With PBEsol, we obtain for neutral V_In (next to 1 In and 3 Te) in a sheet of ordered InTe₀.₅S₀.₅ (36-atom host supercell) (remark: doubtful) a work function of 5.66 eV.